r2SCAN predicts that Tm5Si3C (space group P63/mcm, hexagonal) has a plasma frequency of 2.07 eV, a rms Fermi velocity of 2.25 ×10⁵ m/s, a resistivity times mean free path of 28.8 ×10⁻¹⁶ Ω m², a lowest plasma frequency of 1.34 eV, a highest plasma frequency of 3.04 eV and a resistivity times mean free path along best axis of 15.1 ×10⁻¹⁶ Ω m². r2SCAN gives YRu2Si2 (space group I4/mmm, tetragonal) a plasma frequency of 4.72 eV, a rms Fermi velocity of 5.86 ×10⁵ m/s, a resistivity times mean free path of 13.4 ×10⁻¹⁶ Ω m², a lowest plasma frequency of 4.24 eV, a highest plasma frequency of 5.54 eV and a resistivity times mean free path along best axis of 9.92 ×10⁻¹⁶ Ω m². r2SCAN gives Sr2Au6In (space group P-3m1) a plasma frequency of 4.81 eV, a rms Fermi velocity of 7.95 ×10⁵ m/s, a resistivity times mean free path of 18.3 ×10⁻¹⁶ Ω m², a lowest plasma frequency of 3.57 eV, a highest plasma frequency of 5.32 eV and a resistivity times mean free path along best axis of 15.5 ×10⁻¹⁶ Ω m². r2SCAN predicts that Eu2NiH6 (space group I4/mmm) has a plasma frequency of 2.94 eV, a rms Fermi velocity of 2.51 ×10⁵ m/s, a resistivity times mean free path of 22.9 ×10⁻¹⁶ Ω m², a lowest plasma frequency of 1.40 eV, a highest plasma frequency of 3.46 eV and a resistivity times mean free path along best axis of 17.9 ×10⁻¹⁶ Ω m². r2SCAN gives HfCo4Si2 (space group P42/mnm, tetragonal) a plasma frequency of 3.30 eV, a rms Fermi velocity of 2.70 ×10⁵ m/s, a resistivity times mean free path of 14.6 ×10⁻¹⁶ Ω m², a lowest plasma frequency of 3.23 eV, a highest plasma frequency of 3.44 eV and a resistivity times mean free path along best axis of 14.4 ×10⁻¹⁶ Ω m². r2SCAN predicts that Nb4Ir5Ga (space group Pmmm, orthorhombic) has a plasma frequency of 5.73 eV, a rms Fermi velocity of 5.40 ×10⁵ m/s, a resistivity times mean free path of 8.79 ×10⁻¹⁶ Ω m², a lowest plasma frequency of 3.61 eV, a highest plasma frequency of 6.93 eV and a resistivity times mean free path along best axis of 6.09 ×10⁻¹⁶ Ω m². r2SCAN predicts that Zr2FeNiIr2Al2 (space group P-4m2, tetragonal) has a plasma frequency of 3.69 eV, a rms Fermi velocity of 4.49 ×10⁵ m/s, a resistivity times mean free path of 17.0 ×10⁻¹⁶ Ω m², a lowest plasma frequency of 2.89 eV, a highest plasma frequency of 4.03 eV and a resistivity times mean free path along best axis of 14.5 ×10⁻¹⁶ Ω m². r2SCAN gives Ti4IrIn (space group C2/m, monoclinic) a plasma frequency of 3.07 eV, a rms Fermi velocity of 3.19 ×10⁵ m/s, a resistivity times mean free path of 17.5 ×10⁻¹⁶ Ω m², a lowest plasma frequency of 1.93 eV, a highest plasma frequency of 3.82 eV and a resistivity times mean free path along best axis of 11.1 ×10⁻¹⁶ Ω m². r2SCAN gives ScAg5Zn6 (space group Immm, orthorhombic) a plasma frequency of 4.97 eV, a rms Fermi velocity of 6.78 ×10⁵ m/s, a resistivity times mean free path of 14.3 ×10⁻¹⁶ Ω m², a lowest plasma frequency of 4.57 eV, a highest plasma frequency of 5.60 eV and a resistivity times mean free path along best axis of 12.1 ×10⁻¹⁶ Ω m². r2SCAN predicts that UCuAsN (space group P4/nmm, tetragonal) has a plasma frequency of 1.60 eV, a rms Fermi velocity of 2.08 ×10⁵ m/s, a resistivity times mean free path of 47.7 ×10⁻¹⁶ Ω m², a lowest plasma frequency of 1.54 eV, a highest plasma frequency of 1.72 eV and a resistivity times mean free path along best axis of 39.5 ×10⁻¹⁶ Ω m². r2SCAN gives Pd2Zn5 (space group C2/c, monoclinic) a plasma frequency of 6.49 eV, a rms Fermi velocity of 8.93 ×10⁵ m/s, a resistivity times mean free path of 11.1 ×10⁻¹⁶ Ω m², a lowest plasma frequency of 5.76 eV, a highest plasma frequency of 6.88 eV and a resistivity times mean free path along best axis of 10.1 ×10⁻¹⁶ Ω m². r2SCAN predicts that PtSn5 (space group I4/mcm, tetragonal) has a plasma frequency of 4.69 eV, a rms Fermi velocity of 6.39 ×10⁵ m/s, a resistivity times mean free path of 15.6 ×10⁻¹⁶ Ω m², a lowest plasma frequency of 4.46 eV, a highest plasma frequency of 5.10 eV and a resistivity times mean free path along best axis of 13.2 ×10⁻¹⁶ Ω m². r2SCAN+rVV10 predicts that La6RhSb2 (space group P-62m, hexagonal) has a plasma frequency of 1.77 eV, a rms Fermi velocity of 2.02 ×10⁵ m/s, a resistivity times mean free path of 34.8 ×10⁻¹⁶ Ω m², a lowest plasma frequency of 1.67 eV, a highest plasma frequency of 1.95 eV and a resistivity times mean free path along best axis of 28.3 ×10⁻¹⁶ Ω m². r2SCAN gives Y2NiAl7 (space group I41md, tetragonal) a plasma frequency of 3.24 eV, a rms Fermi velocity of 5.67 ×10⁵ m/s, a resistivity times mean free path of 29.9 ×10⁻¹⁶ Ω m², a lowest plasma frequency of 2.70 eV, a highest plasma frequency of 3.47 eV and a resistivity times mean free path along best axis of 27.6 ×10⁻¹⁶ Ω m². r2SCAN gives Y6Pd13Ga4 (space group Im-3m, cubic) a plasma frequency of 2.84 eV, a rms Fermi velocity of 3.70 ×10⁵ m/s and a resistivity times mean free path of 25.3 ×10⁻¹⁶ Ω m². r2SCAN predicts that Bi6AsO12 (space group R-3) has a plasma frequency of 1.50 eV, a rms Fermi velocity of 1.59 ×10⁵ m/s, a resistivity times mean free path of 37.2 ×10⁻¹⁶ Ω m², a lowest plasma frequency of 1.48 eV, a highest plasma frequency of 1.55 eV and a resistivity times mean free path along best axis of 31.1 ×10⁻¹⁶ Ω m².